First-principles data

Formula	Symmetry	Method	Site-projected magnetic moment of Co [μB]
La6CoBi2	#38	r²SCAN+rVV10	1.15